Task: estimate the RPBE ΔSCF on r2SCAN+rVV10 geometries result for a surface Mo atom (bonded to 10 Mo, and to O of the adsorbate; 0.2 Å above the adsorbate-free surface's top heavy atom; one of 2 alike) beside intact adsorbed W(CO)6 on clean Mo(110) surface (coverage 0.89 per nm²) (remark: its lab check passed, but had no case like this; partly dissociated, with a bond stretched by over 18%).
Answer: core-level Mo 3d5/2 binding energy (from the Fermi level, calibrated to one measured line) 227.77 eV and core-level Mo 3d5/2 binding-energy shift (relative to the substrate's own line) -0.12 eV